crystal  symmetry  functional  result
V2Pd9Au  P4/mmm, no. 123  r²SCAN  D(EF) with spin-orbit interaction 0.88 per eV per atom
ZrAu6Ga  C2/m, no. 12  r²SCAN  D(EF) with spin-orbit interaction 0.23 per eV per atom
VNi6Pt  P-6m2, no. 187  r²SCAN  D(EF) with spin-orbit interaction 1.05 per eV per atom; E_coh (SOC) 4.73 eV/atom
La4IrAl  F-43m, no. 216  r²SCAN  D(EF) with spin-orbit interaction 1.00 per eV per atom; E_coh (SOC) 4.73 eV/atom
HfTiIrPd  F-43m, no. 216  r²SCAN  D(EF) with spin-orbit interaction 0.86 per eV per atom
Y6Bi2SbTe3  C2/m, no. 12  r²SCAN+rVV10  D(EF) with spin-orbit interaction 0.40 per eV per atom
HfZrSi2  Pmc21  r²SCAN  D(EF) with spin-orbit interaction 0.20 per eV per atom; E_coh (SOC) 6.14 eV/atom
LaHfRh2  Cmcm, no. 63  r²SCAN  D(EF) with spin-orbit interaction 0.59 per eV per atom; E_coh (SOC) 5.93 eV/atom
Ru2AuZn9  P4/mmm, no. 123  r²SCAN  D(EF) with spin-orbit interaction 0.35 per eV per atom
Hf2FeCo  Fm-3m, no. 225  r²SCAN  D(EF) with spin-orbit interaction 0.42 per eV per atom; E_coh (SOC) 5.61 eV/atom
V2Ru3Pt3  Pmmm  r²SCAN  D(EF) with spin-orbit interaction 0.48 per eV per atom; E_coh (SOC) 5.77 eV/atom
La2Ni2Te  P-6m2  r²SCAN+rVV10  D(EF) with spin-orbit interaction 0.95 per eV per atom
TaNiAu  C2/m  r²SCAN  D(EF) with spin-orbit interaction 0.57 per eV per atom
La2IrAgC  P4/mmm, no. 123  r²SCAN  D(EF) with spin-orbit interaction 0.36 per eV per atom
V2Ni8Ir  C2/m, no. 12  r²SCAN  D(EF) with spin-orbit interaction 0.90 per eV per atom; E_coh (SOC) 4.84 eV/atom
Ti2AuAl3  P6_3/mmc, no. 194  r²SCAN  D(EF) with spin-orbit interaction 0.58 per eV per atom
Y3Mg3RhPtCu  P-6, no. 174  r²SCAN  D(EF) with spin-orbit interaction 0.74 per eV per atom; E_coh (SOC) 4.14 eV/atom
La2MnPt4Sn3  P-4m2, no. 115  r²SCAN  D(EF) with spin-orbit interaction 0.50 per eV per atom
VCu3Au4  Pmma, no. 51  r²SCAN  D(EF) with spin-orbit interaction 0.34 per eV per atom
HfPdAgAl  F-43m, no. 216  r²SCAN  D(EF) with spin-orbit interaction 0.37 per eV per atom
CePtAl4Ge2  R-3m, no. 166  r²SCAN  D(EF) with spin-orbit interaction 0.29 per eV per atom
La3Ir2Pt2Si4  Immm, no. 71  r²SCAN  D(EF) with spin-orbit interaction 0.59 per eV per atom; E_coh (SOC) 6.03 eV/atom
Ti5Sn2P2  Cmce, no. 64  r²SCAN  D(EF) with spin-orbit interaction 0.37 per eV per atom
Ag3SnTe4  Pmn2_1, no. 31  r²SCAN+rVV10  D(EF) with spin-orbit interaction 0.44 per eV per atom